HISS gives N on Si's site near the interface of SiO2 on Si(001) (model 2) (8.3 Å on the silicon side of interface no. 1) (remark: one site in one model; the same calculation in HSE06 missed its lab check) a +1/0 CTL with respect to the VBM of Si of 0.45 eV and a 0/-1 CTL with respect to the VBM of Si of 1.21 eV. HISS gives an O vacancy near the HfO2-on-Si(001) interface after F addition to the defect (1.1 Å into amorphous HfO2 from interface 1, the upper Si(001) face against HfO2) (remark: one site in one model; a metastable level in HSE06; includes a wider rearrangement of the stack; the same calculation in HSE06 missed its lab check) a 0/-1 CTL with respect to the VBM of Si of 0.53 eV. TASK predicts that a regular Si-Si bond with added H and OH near the interface of Si4O5N2 on Si(001) (at a depth of 0.1 Å in amorphous Si4O5N2 from interface 2) (remark: one site in one model; one charge is only metastable; a lower structure may be missing; its depth differs with its charge; the same calculation in HSE06 missed its lab check) has a +2/+1 CTL with respect to the VBM of Si of -0.14 eV, a +2/0 CTL with respect to the VBM of Si of -0.83 eV and a +1/0 CTL with respect to the VBM of Si of -1.52 eV. TASK predicts that P on Si's site with added H near the interface of HfO2/SiO2 on Si(001) (7.2 Å beneath the top (001) surface of Si in contact with SiO2, interface 1) (remark: one site in one model; a metastable level in HSE06; the passivant doesn't stay bonded at the defect; the same calculation in HSE06 missed its lab check) has a +2/+1 CTL with respect to the VBM of Si of 0.14 eV and a +1/0 CTL with respect to the VBM of Si of 0.05 eV. HISS gives V_N near the Si2N2O/Si(001) interface (0.2 Å on the Si side of interface 1, site bonded to 3 Si atoms) (remark: one site in one model; the defect moves or rebonds away from this site; the same calculation in HSE06 missed its lab check) a +1/0 CTL with respect to the VBM of Si of 0.81 eV.